Formula & Space group & System & Theory & Remark & Result \\
\hline
Ru$_{2}$AgCu$_{3}$ & Amm2 & - & HISS & - & atomic volume 13.5 Å^3/atom \\
Ti$_{4}$NiRh & P4/mmm & (001) biaxial strain, ε = -2% & r²SCAN & doubtful: the average over energy may be far from the value at the Fermi level itself, and can even change the other way & average DOS within approximately ±0.2 eV of the Fermi level 0.649 states/eV per atom \\
Hg$_{3}$PI$_{3}$ & Pm & - & WC & - & average electron effective mass 0.11 mₑ \\
SrPbSSe & R3m & - & SCAN+rVV10 & - & formation energy -1.49 eV/atom \\